DFT results

SevenNet-l3i5 (machine-learned potential) run on Ru3CoNi4 [P2/m], +1.12% shear strain between [001] and [010] finished: strain energy per atom = 0.271 meV/atom, shear component of the stress tensor = 0.650 GPa
PBE+D3(BJ) run on trigonal ordered AlSe0.75S0.25 [P3m1] finished: lowest q = 0 optical phonon frequency ν_opt (minus sign if imaginary) = 22.99 cm⁻¹
r2SCAN run on orthorhombic PdNi [Pmmn], spins ferromagnetic (remark: doubtful: it includes the strain energy of another functional's geometry) finished: formation energy = 0.04 eV atom⁻¹
SevenNet-0 (machine-learned potential) run on tetragonal LuYGa2O6 [P4/mmm] finished: average volume per atom = 11.2 Å^3/atom
PBE run on orthorhombic Zr3N2O3 [Cmcm], -1.2% biaxial strain in the (001) plane finished: unit-cell parameter a = 4.014 Å, cell length b = 10.56 Å, c = 10.79 Å, density = 5.075 g/cm^3, nearest-neighbor distance averaged over all atoms = 2.094 Å, shortest O–X distance (X in the first shell) = 2.074 Å
LDA run on In3GaSe3S, sheet, +1.5% biaxial strain in its plane finished: electron affinity χ = 5.04 eV
PBE run on rhombohedral KGaBr3 [R3c] finished: formation energy = -1.17 eV atom⁻¹
PBEsol run on AlN, -0.5% uniaxial strain along [0001] finished: ⟨ε_⊥⟩ = 0.105 %